Formula & Symmetry & Case & Method & Result \\
\hline
ordered Sn$_{0.5}$Ge$_{0.5}$ & P$\bar{6}$m2, hexagonal & - & r2SCAN & volume 29.1 Å³ per atom \\
RhAuSn$_2$ & P$\bar{3}$m1, trigonal & - & r2SCAN & resistivity at 300 K 12.2 μΩ cm \\
TaNb$_2$Au$_6$Ga$_3$ & Cmmm, orthorhombic & - & PET-OMAD-S (machine-learned potential) & lowest optical phonon at the zone centre (negative if imaginary) 60.10 cm⁻¹ \\
CaZn$_3$SeTe$_3$ & R3m, rhombohedral & +0.8% biaxial strain parallel to (0001) & PBEsol & energy relative to the unstrained cell 0.952 meV/atom; mean in-plane stress, positive in tension 0.639 GPa \\